At the HSE06 on r2SCAN geometries level, a Ga atom (bonded to 4 O; 3.52 Å from the defect) at an O vacancy (charge 0; the missing O was bonded to 1 In and 2 Ga; nearest metals Ga at 1.6 Å, In at 1.7 Å, Ga at 2.5 Å, Zn at 3.0 Å and Ga at 3.5 Å) in underdense amorphous InGaZnO<sub>4</sub> of density 5.53 g/cm³ (remark: such values missed their lab check; a learned potential made the glass) shows a quadrupole coupling C_Q of ⁷¹Ga of 12.2 MHz.